Within ωB97M-V//ωB97X-D3(BJ), an intermediate complex in the ligand exchange BBr3 + BCl3 → BBr2Cl + BBrCl2 in the gas phase (singlet state, old and new bonds both present) (remark: not checked against measurements) is found to have a relative enthalpy ΔH at 298 K (isolated reactants taken as zero) of 57.4 kJ/mol.
an intermediate of the gas-phase ligand exchange Ir(acac)(cod) + SiH(CH3)3 → IrH(cod) + Si(CH3)3(OC(CH3)(CHC(CH3)(O))) (singlet, whose only reacting bonds are the old Ir-O and the new Ir-H; acac: acetylacetonate, cod: 1,5-cyclooctadiene) was studied in PW6B95-D3(BJ)//ωB97X-D3(BJ) (remark: not checked against measurements), where its relative enthalpy ΔH at 298 K (isolated reactants taken as zero) equals -23.8 kJ/mol.
Within PW6B95-D3(BJ)//ωB97X-D3(BJ), the product complex (PC) of the gas-phase protolysis reaction PtF6 + (CH3)2NNH2 → Pt(CH3N(CH3)NH)F5 + HF (S = 1) (remark: not checked against measurements; strong spin-orbit coupling is left out) is found to have a relative enthalpy ΔH at 298 K (isolated reactants taken as zero) of -393.0 kJ/mol.
the complex of Nb(CH3)4F with Al(CH3)2F formed when Nb(CH3)3F2 and Al(CH3)3 exchange ligands in the gas phase (total electron spin 0) was studied in ωB97M-V//ωB97X-D3(BJ) (remark: not checked against measurements), where its relative enthalpy ΔH at 298 K (isolated reactants taken as zero) equals -85.9 kJ/mol.
Within ωB97M-V//ωB97X-D3(BJ), the complex between the products Pt(NH2)2F4 and HF of the gas-phase Pt(NH2)F5 + NH3 protolysis (S = 1) (remark: not checked against measurements; strong spin-orbit coupling is left out) is found to have a relative enthalpy ΔH at 298 K (isolated reactants taken as zero) of -191.3 kJ/mol.
Within r²SCAN-D4//ωB97X-D3(BJ), the reactant complex of the gas-phase protolysis YCp3 + HCOOH → Y(HCOO)Cp2 + CpH (total electron spin 0) (remark: not checked against measurements) is found to have a relative enthalpy ΔH at 298 K (isolated reactants taken as zero) of -63.3 kJ/mol.
the reactant complex of the gas-phase ligand exchange HfI4 + SiH(CH3)3 → HfHI3 + SiI(CH3)3 (singlet) was studied in PW6B95-D3(BJ)//ωB97X-D3(BJ) (remark: not checked against measurements), where its relative enthalpy ΔH at 298 K (isolated reactants taken as zero) equals -38.6 kJ/mol.
Within PBE0-D3(BJ)//ωB97X-D3(BJ), the pre-reaction complex of the gas-phase protolysis AlCl3 + HBr → AlBrCl2 + HCl (total electron spin 0) (remark: not checked against measurements) is found to have a relative enthalpy ΔH at 298 K (isolated reactants taken as zero) of -37.3 kJ/mol.
Within PW6B95-D3(BJ)//ωB97X-D3(BJ), the product complex of the gas-phase ligand exchange Ir(acac)(cod) + AlI3 → Ir(cod)I + Al(acac)I2 (singlet; acac: acetylacetonate, cod: 1,5-cyclooctadiene) (remark: not checked against measurements) is found to have a relative enthalpy ΔH at 298 K (isolated reactants taken as zero) of -266.0 kJ/mol.
Within PBE0-D3(BJ)//ωB97X-D3(BJ), an intermediate complex in the ligand exchange WBr5 + TiCl4 → WBr4Cl + TiBrCl3 in the gas phase (doublet, old and new bonds both present) (remark: not checked against measurements; strong spin-orbit coupling is left out) is found to have a relative enthalpy ΔH at 298 K (isolated reactants taken as zero) of -29.9 kJ/mol.
Within PW6B95-D3(BJ)//ωB97X-D3(BJ), the reactant complex of the gas-phase protolysis Ru(Me-amd)2(CO)2 + HCOOH → Ru(Me-amd)(HCOO)(CO)2 + HMe-amd (singlet; HMe-amd: N,N'-dimethylacetamidine, Me-amd: N,N'-dimethylacetamidinate) (remark: not checked against measurements) is found to have a relative enthalpy ΔH at 298 K (isolated reactants taken as zero) of -42.6 kJ/mol.
an intermediate of the gas-phase ligand exchange Rh(EtCp)(cod) + Al(CH3)3 → Rh(CH3)(cod) + Al(EtCp)(CH3)2 (singlet, with both the old and the new bonds; cod: 1,5-cyclooctadiene) was studied in PBE0-D3(BJ)//ωB97X-D3(BJ) (remark: not checked against measurements), where its relative enthalpy ΔH at 298 K (isolated reactants taken as zero) equals 17.0 kJ/mol.
an intermediate of the gas-phase ligand exchange Mo(N(CH3)2)4 + SiH2I2 → Mo(N(CH3)2)3I + SiH2IN(CH3)2 (singlet state, old and new bonds both present) was studied in PW6B95-D3(BJ)//ωB97X-D3(BJ) (ωB97X-V for some structures) (remark: not checked against measurements), where its relative enthalpy ΔH at 298 K (isolated reactants taken as zero) equals -18.3 kJ/mol.
the product complex of the gas-phase ligand exchange Ti(N(CH3)2)2Cl2 + SiH2Cl2 → Ti(N(CH3)2)Cl3 + SiH2ClN(CH3)2 (total electron spin 0) was studied in r²SCAN-D4//ωB97X-D3(BJ) (remark: not checked against measurements), where its relative enthalpy ΔH at 298 K (isolated reactants taken as zero) equals -50.6 kJ/mol.
the product complex of the gas-phase protolysis InCp + CH3SH → In(CH3S) + CpH (singlet) was studied in r²SCAN-D4//ωB97X-D3(BJ) (remark: not checked against measurements), where its relative enthalpy ΔH at 298 K (isolated reactants taken as zero) equals 19.0 kJ/mol.
the complex of HfH(CH3O)3 with GeH3OCH3 formed when Hf(CH3O)4 and GeH4 exchange ligands in the gas phase (total electron spin 0) was studied in PBE0-D3(BJ)//ωB97X-D3(BJ) (remark: not checked against measurements), where its relative enthalpy ΔH at 298 K (isolated reactants taken as zero) equals 83.4 kJ/mol.
Within ωB97M-V//ωB97X-D3(BJ), the reactant complex of the gas-phase ligand exchange Al(CH3)2Cl + Al(N(CH3)2)3 → Al(N(CH3)2)(CH3)Cl + Al(N(CH3)2)2(CH3) (total electron spin 0) (remark: not checked against measurements) is found to have a relative enthalpy ΔH at 298 K (isolated reactants taken as zero) of -179.3 kJ/mol.
the product complex of the gas-phase protolysis Ni(CH2CHCH2)Cp + H2O2 → Ni(OOH)Cp + CH3CHCH2 (singlet) was studied in r²SCAN-D4//ωB97X-D3(BJ) (remark: not checked against measurements), where its relative enthalpy ΔH at 298 K (isolated reactants taken as zero) equals -46.7 kJ/mol.
the reactant complex of the gas-phase protolysis Pt(acac)2 + (CH3)3CNH2 → Pt((CH3)3CNH)(acac) + Hacac (singlet; Hacac: acetylacetone (enol), acac: acetylacetonate) was studied in PBE0-D3(BJ)//ωB97X-D3(BJ) (remark: not checked against measurements), where its relative enthalpy ΔH at 298 K (isolated reactants taken as zero) equals -30.7 kJ/mol.
the product complex of the gas-phase abstraction Al(CH3CH(CH3)O)(CH3)2 + O → Al(CH3C(CH3)O)(CH3)2 + OH (S = 1) was studied in ωB97M-V//ωB97X-D3(BJ) (remark: not checked against measurements), where its relative enthalpy ΔH at 298 K (isolated reactants taken as zero) equals -258.3 kJ/mol.
Within r²SCAN-D4//ωB97X-D3(BJ), the pre-reaction complex of the gas-phase protolysis Al(CH3O)Cl2 + CH3OH → Al(CH3O)2Cl + HCl (total electron spin 0) (remark: not checked against measurements) is found to have a relative enthalpy ΔH at 298 K (isolated reactants taken as zero) of -121.5 kJ/mol.
the pre-reaction complex of the gas-phase protolysis Hf(NH2)3I + NH3 → Hf(NH2)4 + HI (total electron spin 0) was studied in ωB97M-V//ωB97X-D3(BJ) (remark: not checked against measurements), where its relative enthalpy ΔH at 298 K (isolated reactants taken as zero) equals -69.8 kJ/mol.
the product complex of the gas-phase ligand exchange Rh(Me-amd)(CO)2 + GeH4 → RhH(CO)2 + GeH3N(C(CH3)(NCH3))(CH3) (singlet; Me-amd: N,N'-dimethylacetamidinate) was studied in PW6B95-D3(BJ)//ωB97X-D3(BJ) (remark: not checked against measurements), where its relative enthalpy ΔH at 298 K (isolated reactants taken as zero) equals -1.0 kJ/mol.
Within r²SCAN-D4//ωB97X-D3(BJ), the reactant complex of the gas-phase protolysis Ir(hfac)(CO)2 + N2H4 → Ir(NH2NH)(CO)2 + Hhfac (singlet; Hhfac: hexafluoroacetylacetone (enol), hfac: hexafluoroacetylacetonate) (remark: not checked against measurements) is found to have a relative enthalpy ΔH at 298 K (isolated reactants taken as zero) of -29.4 kJ/mol.